Mg<sub>3</sub>Pd<sub>2</sub> [R-3] was studied in DFT (r2SCAN), where its unscreened plasma energy of the conduction electrons equals 5.53 eV, its lowest bare plasma energy over all polarisations equals 5.33 eV, its lowest plasmon frequency equals 8.29 eV, its localised surface plasmon Q factor (−ε<sub>1</sub>/ε<sub>2</sub>) for 633 nm light equals 1.3, its fraction of incident sunlight absorbed by an opaque specimen equals 23 % and its light transmittance τ<sub>v</sub> of a 10 nm layer equals 38 %.
Within DFT (r2SCAN), ScIr4Ge2 [P42/mnm] is found to have an unscreened plasma energy of the conduction electrons of 3.44 eV, a lowest bare plasma energy over all polarisations of 3.01 eV, a lowest plasmon frequency of 16.52 eV, a fraction of incident sunlight absorbed by an opaque specimen of 44 %, a light transmittance τ<sub>v</sub> of a 10 nm layer of 17 % and a bandwidth of hyperbolic dispersion of 0.00 eV.
Zr2Pt2Ga [C2/c] was studied in DFT (r2SCAN), where its unscreened plasma energy of the conduction electrons equals 2.68 eV, its lowest bare plasma energy over all polarisations equals 2.41 eV, its lowest plasmon frequency equals 14.58 eV, its localised surface plasmon Q factor (−ε<sub>1</sub>/ε<sub>2</sub>) for 633 nm light equals 0.15, its fraction of incident sunlight absorbed by an opaque specimen equals 43 % and its light transmittance τ<sub>v</sub> of a 10 nm layer equals 26 %.
Within DFT (r2SCAN), Y<sub>3</sub>Pd<sub>3</sub>Al [Cmcm] is found to have an unscreened plasma energy of the conduction electrons of 3.16 eV, a lowest bare plasma energy over all polarisations of 2.00 eV, a lowest plasmon frequency of 12.21 eV, a localised surface plasmon Q factor (−ε<sub>1</sub>/ε<sub>2</sub>) for 633 nm light of 0.73, a fraction of incident sunlight absorbed by an opaque specimen of 36 % and a light transmittance τ<sub>v</sub> of a 10 nm layer of 40 %.
Ba<sub>2</sub>GaAl<sub>4</sub>Si<sub>3</sub> [P-4m2] was studied in DFT (r2SCAN), where its unscreened plasma energy of the conduction electrons equals 5.03 eV, its lowest bare plasma energy over all polarisations equals 1.52 eV, its lowest plasmon frequency equals 12.60 eV, its fraction of incident sunlight absorbed by an opaque specimen equals 40 %, its light transmittance τ<sub>v</sub> of a 10 nm layer equals 19 % and its bandwidth of hyperbolic dispersion equals 0.21 eV.
Within DFT (r2SCAN), MgPtAg [C2/m] is found to have an unscreened plasma energy of the conduction electrons of 6.77 eV, a lowest bare plasma energy over all polarisations of 6.62 eV, a localised surface plasmon Q factor (−ε<sub>1</sub>/ε<sub>2</sub>) for 633 nm light of 0.68, a fraction of incident sunlight absorbed by an opaque specimen of 30 %, a light transmittance τ<sub>v</sub> of a 10 nm layer of 31 % and a bandwidth of hyperbolic dispersion of 0.00 eV.
Within DFT (r2SCAN), Cu<sub>2</sub>BS<sub>3</sub> [Cmc2<sub>1</sub>] is found to have an unscreened plasma energy of the conduction electrons of 2.57 eV, a lowest bare plasma energy over all polarisations of 2.20 eV, a fraction of incident sunlight absorbed by an opaque specimen of 67 %, a light transmittance τ<sub>v</sub> of a 10 nm layer of 86 %, a bandwidth of hyperbolic dispersion of 0.00 eV and an average interband contribution to Im(ε) in the 800–2500 nm range of 10.
BaMg<sub>2</sub>ZnSi [I4mm] was studied in DFT (r2SCAN), where its unscreened plasma energy of the conduction electrons equals 3.74 eV, its lowest bare plasma energy over all polarisations equals 3.40 eV, its lowest plasmon frequency equals 11.21 eV, its localised surface plasmon Q factor (−ε<sub>1</sub>/ε<sub>2</sub>) for 633 nm light equals 0.07, its fraction of incident sunlight absorbed by an opaque specimen equals 48 % and its light transmittance τ<sub>v</sub> of a 10 nm layer equals 27 %.
ordered Mg<sub>0.25</sub>Zn<sub>0.75</sub> [P6<sub>3</sub>/mmc] was studied in DFT (r2SCAN), where its unscreened plasma energy of the conduction electrons equals 7.17 eV, its lowest bare plasma energy over all polarisations equals 7.10 eV, its lowest plasmon frequency equals 12.41 eV, its localised surface plasmon Q factor (−ε<sub>1</sub>/ε<sub>2</sub>) for 633 nm light equals 1.4, its fraction of incident sunlight absorbed by an opaque specimen equals 18 % and its light transmittance τ<sub>v</sub> of a 10 nm layer equals 11 %.
GdAg2In [Fm-3m] was studied in DFT (r2SCAN), where its unscreened plasma energy of the conduction electrons equals 4.47 eV, its lowest plasmon frequency equals 11.74 eV, its localised surface plasmon Q factor (−ε<sub>1</sub>/ε<sub>2</sub>) for 633 nm light equals 0.34, its fraction of incident sunlight absorbed by an opaque specimen equals 44 %, its light transmittance τ<sub>v</sub> of a 10 nm layer equals 34 % and its average interband contribution to Im(ε) in the 800–2500 nm range equals 25.
Within DFT (r2SCAN), Ca<sub>2</sub>Zn<sub>17</sub> [R-3m] is found to have an unscreened plasma energy of the conduction electrons of 4.89 eV, a lowest plasmon frequency of 11.95 eV, a localised surface plasmon Q factor (−ε<sub>1</sub>/ε<sub>2</sub>) for 633 nm light of 0.27, a fraction of incident sunlight absorbed by an opaque specimen of 27 %, a light transmittance τ<sub>v</sub> of a 10 nm layer of 13 % and a bandwidth of hyperbolic dispersion of 0.00 eV.
InZrTe<sub>2</sub> [R3m] was studied in r2SCAN+rVV10, where its unscreened plasma energy of the conduction electrons equals 3.08 eV, its lowest bare plasma energy over all polarisations equals 2.18 eV, its lowest plasmon frequency equals 15.31 eV, its interband threshold energy E<sub>ib</sub> equals 0.42 eV, its fraction of incident sunlight absorbed by an opaque specimen equals 56 % and its light transmittance τ<sub>v</sub> of a 10 nm layer equals 46 %.